Computed values

nitrogen substituting for oxygen near the interface of amorphous HfO2 on amorphous In3GaZn2O8 (6.4 Å into the amorphous In3GaZn2O8 from interface 1) was studied in HSE (remark: one site in one model; a metastable level; the glass itself may hold the carrier; this method missed its lab check), where its transition level above valence band of amorphous In3GaZn2O8 (0/-1) equals 1.73 eV.